crystal; symmetry; functional; result; expt.
vanadium dioxyfluoride (VO2F); P21/c; r2SCAN+U+rVV10; "volumetric mass density 3.44 g/cc; energy above the lowest-energy combination of other phases 11 meV per atom"; -
AgGaSi3H2Br3; P-1; r²SCAN; "volumetric mass density 3.68 g/cc; energy above the lowest-energy combination of other phases 51 meV per atom; E_coh per atom 3.17 eV per atom"; -
zinc oxide (ZnO); Pmmn; r²SCAN; "volumetric mass density 6.10 g/cc; energy above the lowest-energy combination of other phases 89 meV per atom; E_coh per atom 3.70 eV per atom"; "ZnO (P63mc): cohesive energy = 728.18 kJ/mol (enthalpy of atomisation at 298.15 K); ZnO (hexagonal, P63mc): density = 5.7 g/cm³ (293 K)"
cubic germanium selenide; -; PBEsol; "volumetric mass density 5.85 g/cc; energy above the lowest-energy combination of other phases 12 meV per atom; density of states at the Fermi level 0.01 per eV per atom"; GeSe (orthorhombic, Pnma): density = 5.56 g/cm³
SrLaZnTaO6; P21; r²SCAN; "volumetric mass density 7.36 g/cc; energy above the lowest-energy combination of other phases -2 meV per atom; E_coh per atom 6.33 eV per atom"; -
GdScS3; Pnma; r²SCAN; "volumetric mass density 4.76 g/cc; energy above the lowest-energy combination of other phases 42 meV per atom; E_coh per atom 5.63 eV per atom"; -
KFe12Sn6; P-31m; r²SCAN; "volumetric mass density 6.84 g/cc; energy above the lowest-energy combination of other phases 143 meV per atom; E_coh per atom 3.92 eV per atom; density of states at the Fermi level 0.63 per eV per atom"; -
Sc6Ta2C7; C2/m; r²SCAN; "volumetric mass density 6.14 g/cc; energy above the lowest-energy combination of other phases 34 meV per atom; E_coh per atom 6.93 eV per atom; density of states at the Fermi level 0.29 per eV per atom"; -